DFT (PBE) predicts that the (11-20) surface of Ga2Al2N3P [P3m1] (8.3 Å film) has a mean distance to the nearest neighbour of 1.943 Å, a distance between the film's outermost nuclei of 8.174 Å and a shortest distance between two atoms of 1.798 Å.
DFT (PBEsol) predicts that a Na₃VO₄(100) slab [#121] (7.5 Å film) has a mean distance to the nearest neighbour of 1.887 Å, a distance between the film's outermost nuclei of 6.974 Å and a shortest distance between two atoms of 1.689 Å.
DFT (PBEsol) predicts that a (0001) film of Zr (about 13 Å thick, with Sc for the outermost Zr) has a mean distance to the nearest neighbour of 3.091 Å, a height between the outermost atoms of 10.06 Å and a distance from a replaced site to the nearest atom of the rest of the film of 3.075 Å.
DFT (PBE) predicts that a 2H-Au(0001) slab (17.1 Å film) has a mean distance to the nearest neighbour of 2.922 Å, a distance between the film's outermost nuclei of 14.64 Å and a shortest distance between two atoms of 2.922 Å.
DFT-LDA predicts that a Sr₂CuO₄(001) slab [#139] (18.1 Å film) has a mean distance to the nearest neighbour of 2.058 Å, a distance between the film's outermost nuclei of 15.87 Å and a shortest distance between two atoms of 1.895 Å.
DFT (PBEsol) predicts that a CoFe(100) slab [#65] (4.2 Å film) has a mean distance to the nearest neighbour of 2.373 Å, a distance between the film's outermost nuclei of 2.704 Å and a shortest distance between two atoms of 2.360 Å.
r2SCAN meta-GGA gives the (10-10) surface of Cu2InAlO4 [P-3m1] (5.3 Å film) a mean distance to the nearest neighbour of 1.866 Å, a distance between the film's outermost nuclei of 4.849 Å and a shortest distance between two atoms of 1.829 Å.
DFT (PBEsol) predicts that a ScCu₃In₂O₆(010) slab [#12] (14.8 Å film) has a mean distance to the nearest neighbour of 1.895 Å, a distance between the film's outermost nuclei of 13.01 Å and a shortest distance between two atoms of 1.802 Å.
DFT (PBEsol) gives a (001) film of ordered Hf₀.₅Zr₀.₅Si (about 12 Å thick (on the ordered crystal's own axes), with Nb for the outermost Zr) a mean distance to the nearest neighbour of 2.536 Å, a height between the outermost atoms of 10.89 Å and a distance from a replaced site to the nearest atom of the rest of the film of 2.497 Å.
PBE+D3(BJ) gives a sheet of W2ReS6 [Cm] (2 layers) a mean distance to the nearest neighbour of 2.402 Å, a height between the outermost atoms of 9.239 Å and a mean spacing of the layers of 6.049 Å.
DFT (PBE) predicts that a Mg₃Au(0001) slab [#194] (4.3 Å film) has a mean distance to the nearest neighbour of 2.769 Å, a distance between the film's outermost nuclei of 2.827 Å and a shortest distance between two atoms of 2.712 Å.
DFT-LDA predicts that the (11-20) surface of Ge3C [P3m1] (3.6 Å film) has a mean distance to the nearest neighbour of 1.992 Å, a distance between the film's outermost nuclei of 2.927 Å and a shortest distance between two atoms of 1.849 Å.
PBE+D3(BJ) predicts that a sheet of W₂Mo₂S₅Te₃ [#8] (1 layer) has a mean distance to the nearest neighbour of 2.477 Å, a height between the outermost atoms of 4.084 Å, a lattice constant a of 3.291 Å and a lattice constant b of 11.23 Å.
DFT (PBEsol) predicts that an ordered Ge₀.₅Si₀.₅O₂(110) slab [#109] (6.5 Å film) has a mean distance to the nearest neighbour of 1.773 Å, a distance between the film's outermost nuclei of 6.216 Å and a shortest distance between two atoms of 1.710 Å.
DFT (PBEsol) predicts that the (11-20) surface of Hf4CN3 [R-3m] (4.8 Å film) has a mean distance to the nearest neighbour of 2.190 Å, a distance between the film's outermost nuclei of 3.295 Å and a shortest distance between two atoms of 2.157 Å.
DFT (PBEsol) predicts that the (010) surface of Bi4S3Te3 [Cm] (6.3 Å film) (remark: doubtful: the cell's symmetry or starting geometry may have kept it from a lower structure) has a mean distance to the nearest neighbour of 2.720 Å, a distance between the film's outermost nuclei of 7.430 Å and a shortest distance between two atoms of 2.462 Å.